First-principles data

Formula, Case, Theory, Remark, Result
"reconstructed clean monoclinic HfO₂(001) in which each replaced O then gave way to 2 F, at 2.8 per nm²", "recoil ejection of HfF2 from the surface, outward kick normal to the surface on all of HfF₂ including shared ligands, 4 Hf-O and 2 F-Hf bonds to the surface, Hf 1.21 Å below the highest atom, A = 1.06 nm², T = 0 K", r2SCAN meta-GGA, not checked against measurements, energy to remove a neutral HfF₂ fragment to infinity without any relaxation 17.69 eV
Cl-capped Si(111) (one Cl per first-layer Si) functionalized with 0.9 F per nm² by displacement of Cl, "recoil ejection of SiF from the surface, center-of-mass impulse on SiF along the outward normal, with its Si atom 2.07 Å below the highest atom and 3 Si-Si bonds to the substrate, cell area 1.15 nm², T = 0 K", RPBE on r2SCAN geometries, the same calculation in r2SCAN missed its lab check on differences between elements' cohesive energies, energy to remove a neutral SiF fragment to infinity without any relaxation 5.24 eV
initially clean Al(110) surface with F at a coverage of 13.3 × 10¹⁴ cm⁻², "recoil ejection of AlF from the surface, AlF incl. shared ligands, outward surface-normal kick, 1 Al-Al, 5 Al-F, 1 F-Al surface bonds, Al 2.37 Å below the top atom, 0.90 nm² cell, 0 K", r2SCAN+rVV10 on r2SCAN geometries, the same calculation in r2SCAN missed its lab check on differences between elements' cohesive energies, energy to remove a neutral AlF fragment to infinity without any relaxation 8.37 eV
α-cristobalite SiO₂(101) surface carrying 4.9 OCH₃ per nm², "recoil ejection of SiO(CH3) from the surface, center-of-mass impulse on SiO(CH₃) along the outward normal, with its Si atom 3.33 Å below the highest atom and 3 Si-O bonds to the substrate, cell area 1.63 nm², T = 0 K", PBEsol on r2SCAN geometries, not checked against measurements, energy to remove a neutral SiO(CH₃) fragment to infinity without any relaxation 15.99 eV
initially clean Mo(100) surface with F at a coverage of 2.5 × 10¹⁴ cm⁻², "recoil ejection of MoF from the surface, kick along the outward normal to the group MoF as a whole with ligands that it shared with its neighbours, which has 9 Mo-Mo and 1 F-Mo bonds to the surface and whose Mo lies 1.67 Å below the highest atom, 0.79 nm² cell at 0 K", r2SCAN+rVV10 on r2SCAN geometries, the same calculation in r2SCAN missed its lab check on differences between elements' cohesive energies, energy to remove a neutral MoF fragment to infinity without any relaxation 7.84 eV